Computed values

DFT (PBEsol) predicts that GeScBiSe2Te2 in Pmm2 (remark: doubtful: it includes the strain energy of another functional's geometry) has a formation energy from the elements of -0.53 eV/atom.
SevenNet-l3i5 (machine-learned potential) gives HfTiRuCu in P4mm, no. 99 a formation energy from the elements of -0.46 eV/atom.
DFT (PBEsol) predicts that Cs5AgSe2S in Cm, no. 8 (remark: doubtful: it includes the strain energy of another functional's geometry) has a formation energy from the elements of -0.85 eV/atom.
DFT (PBEsol) predicts that a two-dimensional crystal of Sc4Se2Te3S has a formation energy from the elements of -1.40 eV/atom.